DFT results

When InGa4P4As (Cm, #8) is calculated with HSE06, the calculated energy gap is 2.0 eV. We ran HSE06 on the ScZrSi(100) surface (P4/nmm, #129) (d_slab = 4.0 Å) and found that its calculated energy gap is 0.0 eV. We ran HSE06 on the (110) surface of Pb3SnS2Se2 (P4/mmm) (8.9 Å film) and found that its calculated energy gap is 1.1 eV. When the MoInO4(001) surface (P2_1/c, #14) (d_slab = 7.3 Å) is calculated with HSE06, the calculated energy gap is 2.2 eV. When the Au2AgSn4(10-11) surface (R-3m, #166) (d_slab = 3.9 Å) is calculated with r2SCAN, the calculated energy gap is 0.0 eV. When PuOsB4 (Cmmm, #65) is calculated with HSE06 (remark: not the ground state), the calculated energy gap is 0.0 eV. When Sr2Sc2O5 (C2/m, #12) is calculated with HSE06, the calculated energy gap is 5.2 eV. We ran GAM on MnNiSe2S2 (Cm, #8) and found that its calculated energy gap is 0.0 eV. We ran RS-DDH on ScGaAl2N4 (Pm, #6) and found that its calculated energy gap is 4.7 eV. When K2NaZnF6 (Fm-3m, #225) is calculated with LDA, the calculated energy gap is 0.0 eV. We ran r²SCANh on Zn4SSeTe2 (P-4m2) and found that its calculated energy gap is 2.0 eV. We ran HISS on the (100) surface of Co2AgCu (I4/mmm) (7.1 Å film) and found that its calculated energy gap is 0.0 eV. When RbAgS3 (C2/c, #15) is calculated with HSE06, the calculated energy gap is 2.3 eV. We ran HSE06 on In5Bi (R32, #155) and found that its calculated energy gap is 0.0 eV. We ran HSE06 on LaIrRhAs2 (P4/nmm, #129) and found that its calculated energy gap is 0.0 eV. When the MnP-type zirconium monotelluride(110) surface (d_slab = 6.7 Å) is calculated with HSE06, the calculated energy gap is 0.0 eV.